Within HISS, B_Si near the SiO₂/Si₃N₄ interface (a-SiO₂ side, 0.8 Å from interface 2, local coordination 1 N + 3 O) (remark: one site in one model; shallow levels aren't counted) is found to have an energetically favored charge state with the Fermi level at the top of the valence band of amorphous Si₃N₄ of 0.00 e and a q at EF = E_CBM of amorphous Si₃N₄ of -1 e.